DFT results

[RPBE] HfOsP (P-62m, hexagonal) (remark: not checked against measurements; the phonons aren't converged; the lattice has imaginary phonons at 295 K in one or more functionals): product ρλ of resistivity and mean free path (constant mean free path, along a) = 33.6 ×10⁻¹⁶ Ω m², product ρλ of resistivity and mean free path (constant mean free path, along c) = 7.81 ×10⁻¹⁶ Ω m², product ρλ of resistivity and mean free path (constant mean free path, averaged over directions) = 16.0 ×10⁻¹⁶ Ω m²
[PBEsol] HfOsGe (P-62m, hexagonal) (remark: not checked against measurements; the phonons aren't converged; the lattice has imaginary phonons at 295 K in one or more functionals): product ρλ of resistivity and mean free path (constant mean free path, along a) = 37.5 ×10⁻¹⁶ Ω m², product ρλ of resistivity and mean free path (constant mean free path, along c) = 7.26 ×10⁻¹⁶ Ω m², product ρλ of resistivity and mean free path (constant mean free path, averaged over directions) = 15.7 ×10⁻¹⁶ Ω m²